Computed values

According to DFT-LDA, Ir_Ta in rhombohedral Ba2BiTaO6 (1 in every 4 substituted) has a net spin moment of the cell of 2 μB and a largest spin moment on one atom of 1.063 μB.